- Ge2WO5 [C2/m]: PBEsol hole mass (harmonic mean over directions) 2.737 m_e
- cadmium dichloride, two-dimensional crystal: r2SCAN (remark: doubtful) hole mass (harmonic mean over directions) 1.124 m_e
- tungstic oxide [Cmcm]: PBE (remark: doubtful) hole mass (harmonic mean over directions) 1.649 m_e
- tritin tetranitride [I-43d]: LDA (remark: doubtful) hole mass (harmonic mean over directions) 1.655 m_e
- La2YAl3O9 [Cmmm]: PBEsol hole mass (harmonic mean over directions) 0.840 m_e
- Mo2SeS3, two-dimensional crystal, +2.4% uniaxial strain along a shortest lattice vector, other dimensions held: PBE hole mass (harmonic mean over directions) 2.563 m_e, energy relative to the unstrained cell 5.950 meV/atom, uniaxial stress, positive in tension 2.744 N/m
- Ga2Al2PAs3 [Cm], +2% uniaxial strain along [100]: PBE hole mass (harmonic mean over directions) 0.183 m_e
- GeSiO4 [P21]: PBE+D3 (remark: doubtful) hole mass (harmonic mean over directions) 2.880 m_e
- Mg2GaVP4 [I-4]: r2SCAN (remark: doubtful: the gap is so narrow that the bands may be inverted) hole mass (harmonic mean over directions) 0.493 m_e
- Cs2SnBrClI4 [I4mm], +3% biaxial strain in the (001) plane: MS2 (remark: doubtful) hole mass (harmonic mean over directions) 1.008 m_e
- Sc2GaAlO6 [R3]: PBE (remark: doubtful) hole mass (harmonic mean over directions) 1.109 m_e
- Ba2TiPbO6 [Amm2], -1.5% biaxial strain in the (001) plane: LDA+U (remark: doubtful) hole mass (harmonic mean over directions) 0.574 m_e